First-principles data

Within PBE, a neutral missing As atom (V_{As}) in ordered W0.5Mo0.5P1.5As0.5 [Cm] (36-site supercell) is found to have an electronic density of states near the Fermi level (within about 0.4 eV) of 0.446 states/eV per atom.

I incorporated on the Se sublattice (I_{Se}) (site 2 of 2) in W3VS4Se4 [P-6m2] (25% I substitution) was studied in LDA, where its electronic density of states near the Fermi level (within about 0.4 eV) equals 0.342 states/eV per atom, its total magnetic moment per cell equals 0.000 μ_B and its highest spin moment of any atom equals 0.000 μ_B.